According to r2SCAN + SOC, Mn2WGa [Fm-3m] has a spin magnetization of 1.09 T.
According to r2SCAN + SOC, TaCo4Zn [F-43m, cubic] has a spin magnetization of 0.83 T.
At the r2SCAN + SOC level, NiRhPtSn [F-43m, cubic] shows a spin magnetization of 0.08 T.
According to r2SCAN + SOC, Ti4Mn3Cu [P4/mmm] has a spin magnetization of 0.20 T.
According to r2SCAN + SOC, Th6Mn23-type Zr6Fe23 has a spin magnetization of 1.46 T.
At the r2SCAN + SOC level, Sc3Co2In [P4/mmm, tetragonal] shows a spin magnetization of 0.15 T.
According to r2SCAN + SOC, VMn2Fe [F-43m, cubic] has a spin magnetization of 1.54 T.
At the r2SCAN + SOC level, ScTiCoNi [F-43m, cubic] shows a spin magnetization of 0.35 T.
According to r2SCAN + SOC, Mg2FeCoGe2 [Ibam, orthorhombic] has a spin magnetization of 0.12 T.
At the r2SCAN + SOC level, ordered Zr0.5Ti0.5Ta [F-43m, cubic] shows a spin magnetization of 0.23 T.
At the r2SCAN + SOC level, ScMgFe4 [F-43m, cubic] shows a spin magnetization of 1.18 T.
According to r2SCAN + SOC, HgCr2S4 (mercury chromium sulfide) [Fd-3m, cubic] has a spin magnetization of 0.51 T. In the lab, it shows a saturation moment per atom of 0.764 μB (spinel).
According to r2SCAN + SOC, Fe2Zn [Cmcm, orthorhombic] has a spin magnetization of 1.58 T.
At the r2SCAN + SOC level, ZrMnCoSi2 [I-4m2] shows a spin magnetization of 0.73 T.
At the r2SCAN + SOC level, Fe2GaSi [Pm-3m, cubic] shows a spin magnetization of 0.08 T.
At the r2SCAN + SOC level, Mn3ZnC [Pm-3m] shows a spin magnetization of 1.84 T. When it is measured, the saturation moment per atom is 0.6 μB (perovskite).
According to r2SCAN + SOC, YFe11Si [C2/m, monoclinic] has a spin magnetization of 1.88 T.
According to r2SCAN + SOC, MnCo3N [Pm-3m, cubic] has a spin magnetization of 1.87 T.
According to r2SCAN + SOC, CrFeAl2 [Fm-3m] has a spin magnetization of 0.76 T.
At the r2SCAN + SOC level, TiCrRuGa [F-43m, cubic] shows a spin magnetization of 0.62 T.
According to r2SCAN + SOC, Ti4CoCu [P4/mmm, tetragonal] has a spin magnetization of 0.08 T.
At the r2SCAN + SOC level, Rb3GdV2O8 [P-3m1] shows a spin magnetization of 0.33 T.
According to r2SCAN + SOC, Sc2Co3Ni [P6_3/mmc, hexagonal] has a spin magnetization of 0.50 T.
According to r2SCAN + SOC, ZrFe4Pd [F-43m, cubic] has a spin magnetization of 1.36 T.